compound & symmetry & theory & hull distance [meV/atom] & cohesive energy per atom [eV/atom] & density ρ [g/cm³] & ΔH$_f$ (incl. SOC) [eV/atom] \\
\hline
Rb$_2$InNpO$_6$ & #225 & DFT-r2SCAN & 62 & 4.83 & 6.85 & -2.335 \\